Simulation summary

dielectric-dependent PBE0 predicts that InAs with an a-Zr₀.₉Sc₀.₁O₁.₉₅ overlayer (remark: a learned potential made the glass; this method failed its lab check) has a calculated E_g of the dielectric of 5.621 eV. r2SCAN with HSE06 band edges gives the interface between Ag and 6H-SiC(0001) (remark: this method failed its lab check) an n-type Schottky barrier of 1.52 eV and a p-type Schottky barrier of 1.39 eV. Experimentally, Ag on SiC (6H) has a Schottky barrier for electrons of 1.45 eV (n-type, cleaved in vacuum, C-V) and a Schottky barrier for holes of 1.15 eV (p-type, photoresponse).